Calculations on N on O's site in HfZrO4 in Pc (on the O site with 2 Hf + 1 Zr neighbours at a mean 2.11 Å, net spin 1 μB at charge +2 and 0 μB at charge +1, in a metastable form at charge +2) with DD-r2SCAN yield a configuration coordinate displacement ΔQ for the +2/+1 transition of 2.96 amu^½ Å and a peak atomic displacement for the +2/+1 charge-state pair of 0.25 angstrom. Calculations on substitutional Nb on the Hf site neighboring substitutional Si on the Hf site (Nb_Hf–Si_Hf) in monoclinic HfO₂ in P2₁/c (μ_tot(q = +1) = 0 μB, μ_tot(q = 0) = 1 μB) with HISS yield a configuration coordinate displacement ΔQ for the +1/0 transition of 1.43 amu^½ Å and a peak atomic displacement for the +1/0 charge-state pair of 0.11 angstrom. With HISS, we obtain for substitutional S on the C site neighboring the N interstitial (S_C–Nᵢ) in 4H-SiC (C(h) site, total magnetization 1 μ_B (q = 0) and 0 μ_B (q = -1), metastable structure at q = -1) (remark: one charge is never the lowest (negative U)) a configuration coordinate displacement ΔQ for the 0/-1 transition of 1.01 amu^½ Å and a peak atomic displacement for the 0/-1 charge-state pair of 0.12 angstrom. Calculations on substitutional Al on the B site (Al_B) in h-BN (μ_tot(q = 0) = 0 μB, μ_tot(q = -1) = 1 μB) with DFT (r2SCAN) (remark: one charge is never the lowest (negative U)) yield a configuration coordinate displacement ΔQ for the 0/-1 transition of 5.63 amu^½ Å and a peak atomic displacement for the 0/-1 charge-state pair of 0.66 angstrom.